Calculated properties

According to r2SCAN ΔSCF on r2SCAN+rVV10 geometries, a C atom (in C8H19N2OW; bonded to N and 3 C; one of 2 alike) of the adsorbed product of the step O-W(NtBu)2(NMe2)* + H2O → O-W(NtBu)2(OH)* + HNMe2 (earlier: W(NtBu)2(NMe2)2 binds at O-H and loses NMe2 as HNMe2) on α-cristobalite SiO2(101) with 4.9 single silanols per nm² (coverage 0.61 per nm²) (remark: not checked against measurements; the product may have lower forms) has a core-level C 1s binding-energy shift (relative to C bonded to N and 3 C in gaseous W(NtBu)2(NMe2)2) of 0.16 eV, an initial-state part of the C 1s shift (relative to C bonded to N and 3 C in gaseous W(NtBu)2(NMe2)2) of 0.57 eV and a final-state (screening) part of the C 1s shift (relative to C bonded to N and 3 C in gaseous W(NtBu)2(NMe2)2) of -0.41 eV.